InGaZnO4 (space group P2/m), Zn on In's site, with its cations ordered, on the In site with 6 O neighbours at a mean 2.19 Å, net spin 1 μB at charge 0 and 0 μB at charge -1, in a metastable form at charge -1 by HISS (remark: the carrier changes its orbital on the way; such barriers missed their lab check, and real ones can be far lower) => classical capture barrier from the configuration-coordinate curves (electron capture at charge 0) 0.53 eV, Marcus capture barrier (electron capture at charge 0) 0.76 eV, Marcus capture barrier (hole capture at charge -1) 0.01 eV
amorphous Ta2O5 with 4.7 OH per nm², reaction MoCl5 → MoCl4* + Cl* at a full inhibitor layer of aniline (bound by aniline + OH* → C6H6N* + H2O; 3.9 per nm²), less one molecule per cell,, 1.27 nm² cell, gas at 10 Pa by transition-state theory on optB88-vdW//r2SCAN+rVV10 (remark: not checked against measurements; a product has no bond to the surface, and might desorb; an unconfirmed saddle; one patch of a glass that a learned potential made; the adsorbed precursor is ionized, so this holds only at about one per cell; the product can fall back, so it assumes a further step that takes 1 s; the slab has a lower form; with estimated vibrations) => log10 of the net rate per site in s⁻¹, ignoring competing reactions (250 °C) -5.0, log10 of the net rate per site in s⁻¹, ignoring competing reactions (400 °C) -6.8, log10 of the net rate per site in s⁻¹, ignoring competing reactions (550 °C) -7.9
non-crystalline SiO$_2$ with 4.1 surface OH groups per square nanometer, reaction [C2H3O2]* + WCl5 → Cl* + [C2H3O2]WCl4 at a full inhibitor layer of acetic acid (bound by AcOH + OH* → C2H3O2* + H2O; 3.4 per nm²), supercell area 1.45 nm², p$_{gas}$ = 10 Pa by transition-state theory on HSE06-D3(BJ)//r2SCAN+rVV10 (remark: not checked against measurements; an unconfirmed saddle; one patch of a glass that a learned potential made; the slab has a lower form; with estimated vibrations) => log10 of the net rate per site in s⁻¹, ignoring competing reactions (250 °C) -6.5, log10 of the net rate per site in s⁻¹, ignoring competing reactions (400 °C) -5.2, log10 of the net rate per site in s⁻¹, ignoring competing reactions (550 °C) -4.2
wurtzite Al$_{0.67}$Sc$_{0.33}$N with Mg on 8.33% of the cation sites and O on 8.33% of the anion sites, fully relaxed Al$_{28}$Sc$_{16}$Mg$_4$N$_{44}$O$_4$ supercell, one special quasi-random structure by LDA (remark: the same calculation in r2SCAN+rVV10 missed its lab check) => optical permittivity perpendicular to c 5.25, optical permittivity along c 5.53
bixbyite In$_2$O$_3$ (space group #206), Ga-on-In substitution (GaIn), S$_6$ site of the In sublattice, no net charge, 1x10^20 defects per cm^3 by r2SCAN + T-matrix and Boltzmann transport (remark: this method missed its lab check) => mean phonon-defect scattering rate from the force-constant change alone (0.5 THz) 0.0020 ns⁻¹, mean phonon-defect scattering rate from the force-constant change alone (1 THz) 0.033 ns⁻¹, mean phonon-defect scattering rate from the force-constant change alone (1.5 THz) 0.19 ns⁻¹, mean phonon-defect scattering rate from the force-constant change alone (2 THz) 0.75 ns⁻¹, mean phonon-defect scattering rate from the force-constant change alone (3 THz) 8.4 ns⁻¹, mean phonon-defect scattering rate from the force-constant change alone (4 THz) 8.4 ns⁻¹
clean TiN (100) facet, inhibitor layer of hexafluoroacetylacetone (enol) (bound by Hhfac → C5HO2F6* + ½ H2), lateral cell area: 1.78 nm² by rev-vdW-DF2//r2SCAN+rVV10 (remark: r2SCAN+rVV10 missed its lab check on layers' densities and losses; its electronic state is in doubt; the full layer is bonded otherwise than a lone molecule) => reaction energy per added molecule (from 2.2 to 2.8 per nm²) -1.46 eV, reaction energy per added molecule (from 2.8 to 3.4 per nm²) 0.62 eV
ZB AsGa, Sn-on-As substitution (SnAs), charge -1, atom: Sn with 4 Ga at 2.53 to 2.54 Å, part of the defect by r2SCAN ΔSCF (remark: such values missed their lab check, which had only other elements; one k-point can split like atoms by about 0.3 eV) => core-level Sn 3d binding-energy shift (relative to Sn on Ga's site at charge +1) -2.44 eV, initial-state part of the Sn 3d shift (relative to Sn on Ga's site at charge +1) -2.29 eV, final-state (screening) part of the Sn 3d shift (relative to Sn on Ga's site at charge +1) -0.15 eV
the reaction CCHC(C)CHCHCC* → CCHCCHCHCC* + C* on Ru(0001) by harmonic transition-state theory on optB88-vdW//rev-vdW-DF2 (remark: the same calculation in rev-vdW-DF2 missed its lab check on barriers) => log10 of the forward rate constant in s⁻¹ (200 °C) 2.4, log10 of the forward rate constant in s⁻¹ (300 °C) 4.4, log10 of the forward rate constant in s⁻¹ (400 °C) 5.8, log10 of the backward rate constant in s⁻¹ (300 °C, per site at unit coverages) 3.3
thermal ALD cycle TiBr4 → purge → AlCl3 → purge → H2 → purge for Al3Ti on the Al-terminated (110) surface of Al3Ti, doses: 10 Pa for 2 s then 100 Pa for 10 s then 100 Pa for 10 s, with 5 s purges by a mean-field microkinetic model on optB88-vdW//rev-vdW-DF2 (worse than guessing on published processes) (remark: this model missed its lab check; saturation is unsure, as dense layers rebuild the surface; no growth of Al3Ti; that may be false, as this functional puts deposition too far uphill) => net Al growth per cycle (100 °C) 0.00 atoms/nm², net Ti growth per cycle (100 °C) 0.00 atoms/nm²
an isolated pair of neutral Sc and Tc atoms, lowest electronic state found, relative to the separate atoms by scalar-relativistic ωB97M-V (remark: not checked against measurements) => interaction energy (1.2 Å apart) 36.60 eV, interaction energy (1.3 Å apart) 20.53 eV, interaction energy (1.4 Å apart) 10.59 eV, interaction energy (1.5 Å apart) 4.717 eV, interaction energy (1.6 Å apart) 1.531 eV, interaction energy (1.8 Å apart) -1.083 eV
gaseous Zr(MeCp)2Me, name: methylbis(methylcyclopentadienyl)zirconium by ωB97M-V//ωB97X-D3(BJ) (remark: a ground state's spin is unsure) => Zr 4d share of the extra electron's orbital in the relaxed anion 63 %, C 2p share of the extra electron's orbital in the relaxed anion 24 %, Zr 5s share of the extra electron's orbital in the relaxed anion 10 %, root-mean-square radius of the extra electron's orbital in the relaxed anion 2.1 Å
the gas-phase ion-pair formation e⁻ + GeH3(SiMe3) → GeH3⁻ + SiMe3⁺ + e⁻ by CCSD(T)//ωB97X-D3(BJ) (remark: not checked against measurements) => thermochemical threshold energy at 0 K 7.91 eV